{"formula": "TeO2F2", "sg": "P21/c", "xc": "diffusion Monte Carlo on cohesion (with LDA's fixed nodes)", "DMC atomization energy per atom [eV per atom]": 3.12}